Computed values

Within r²SCAN, TiPdPtTe3Se3 (R3) (remark: doubtful: it includes the strain energy of another functional's geometry) is found to have a mixing energy relative to Ti2PdTe3Se3 and PdPt2Te3Se3 in the R3 structure of 39.23 meV/atom.